First-principles data

Within PET-MAD-S 1.6+D3(BJ) (machine-learned potential), Po6Bi4As2Se3 (No. 12) is found to have a compression modulus of 20 GPa.